compound & system & method & remark & intrinsic-atomic-orbital (IAO) charge of N (ground state) [e] \\
\hline
orthorhombic Hf0.5Zr0.5O2(100) on amorphous SiO2 & added N atom (bonded to 1 Si at 1.63 Å, 1 Hf at 2.05 Å and 1 Zr at 2.06 Å; 0.3 Å into the orthorhombic Hf0.5Zr0.5O2 from the interface) at an O vacancy with added N (charge -1; 0.3 Å into the orthorhombic Hf0.5Zr0.5O2 from the interface) in a stack & HSE06 & one small model of the interface; the alloy is an ordered stand-in & -1.01 \\
Si4O5N2 on Si(001) & N atom (bonded to 3 Si at 1.70 to 1.72 Å; 4.7 Å from the defect's centre; 3.7 Å into the amorphous Si4O5N2 from the other interface) at interstitial H (charge -1; 4.2 Å into the amorphous Si4O5N2 from the interface) in a stack & HSE06 & one small model of the interface & -1.18 \\
Si$_{3}$N$_{4}$ on polar GaN surfaces & N atom (bonded to 3 Ga at 1.87 to 1.88 Å; 3.6 Å from the defect's centre; 0.8 Å into the GaN from the interface at the N face (000-1) of GaN) at a Si dangling bond (backed by three N) (charge 0; spin moment 1 μB; 1.0 Å into the amorphous Si3N4 from the interface at the N face (000-1) of GaN) in a stack & HSE06 & one small model of the interface & -0.92 \\
Al$_{2}$O$_{3}$-on-Al$_{0.25}$Ga$_{0.75}$N heterostructure with (0001) substrate orientation & N atom (bonded to 3 Al at 1.81 to 1.82 Å; 0.0 Å from the defect's centre; 1.3 Å into the Al0.25Ga0.75N from the interface at the N face (000-1) of Al0.25Ga0.75N) at an N dangling bond (backed by three Al) (charge -1; 1.3 Å into the Al0.25Ga0.75N from the interface at the N face (000-1) of Al0.25Ga0.75N) in a stack & HSE06 & one small model of the interface; the glass has partly ordered & -1.12 \\